Computed values

When the etch reaction LaF3(s) + 3 Hhfac(g) → La(hfac)3(g) + 3 HF(g) of LaF3(s) (P-3c1) is calculated with RPBE//r2SCAN+rVV10 (remark: only r2SCAN+rVV10 has a lab check's verdict), the overall reaction energy per atom removed is 1.87 eV.

When the etch reaction CaF2(s) + CH4(g) → CaF(CH3)(g) + HF(g) of bulk CaF2 (Fm-3m) is calculated with rev-vdW-DF2//r2SCAN+rVV10 (remark: only r2SCAN+rVV10 has a lab check's verdict), the overall reaction energy per atom removed is 6.82 eV.

We ran r2SCAN+rVV10 on the reaction Zn* + 2 Cl* + 2 C2H6(g) → Zn vacancy + Zn(C2H5)2(g) + 2 HCl(g) at a top Zn atom (originally bonded to 4 Cl) on δ-ZnCl2(100) (1.82 nm² cell) (remark: this method missed its lab check on which materials etch) and found that its overall reaction energy per atom removed is 5.93 eV.

We ran RPBE//r2SCAN+rVV10 on the reaction Al* + 3 F* + CH4(g) → Al vacancy + AlF2(CH3)(g) + HF(g) at a top Al atom (originally bonded to 4 F and 2 O) on amorphous-state AlOF (rebuilt surface, 1.39 nm² simulation cell) (remark: r2SCAN+rVV10 missed its lab check on which materials etch; one site of one small amorphous model) and found that its overall reaction energy per atom removed is 4.67 eV.